Simulation summary

Task: estimate the r²SCAN+rVV10 result for S-covered Nb(110) at a coverage of 4.3 S atoms/nm², starting from the clean surface (0.92 nm² cell) (remark: from a provisional projection).
Answer: back-bond strength as mean ICOHP before modification, Nb–Nb bonds that stay intact at surface Nb bonding to 1 added S -2.13 eV and back-bond strength as mean ICOHP after modification, intact Nb–Nb bonds of surface Nb bonded to 1 added S -2.03 eV